DFT results

Ta2N (I41/amd) by PBEsol => average volume per atom 13.0 Å³ per atom